Calculated properties

Compound  Space group  Method  Result
Sr2VO4F  P21/c  DFT (r2SCAN)  theoretical minimum direct band gap 4.31 eV
Li4InO2 (lithium indium oxide)  #164  DFT (r2SCAN)  density 3.61 g/cm3; energy relative to competing phases 66 meV/atom; cohesive energy Ec 3.69 eV atom⁻¹; total DOS at the Fermi energy 0.08 per eV per atom